Task: estimate the DFT (r2SCAN) result for a Zn atom (bonded to 4 O and 1 H; to 4 O without the defect; 1.86 Å from the defect) at an O vacancy with one H 3.6 Å away (charge -1; as H on metal; the missing O was bonded to 4 Zn; the metals nearest to the vacant site are Zn at 1.6 Å, In at 1.6 Å, Zn at 1.9 Å, Zn at 3.3 Å and Zn at 3.5 Å) in amorphous mixed oxide of indium, gallium and zinc in the atomic proportions 1:3:6 (remark: not checked against measurements; a learned potential made the glass; metals trap two of the electrons, and in HSE06 such forms are almost never as stable as charge +1; without the cell's charged background, about 0.2 eV higher per unit of positive charge; with the core hole its sign may differ).
Answer: initial-state Zn 1s binding-energy shift (relative to its element's mean in the defect-free film) 0.08 eV and initial-state Zn 1s binding-energy shift (relative to the same atom without the defect) 0.25 eV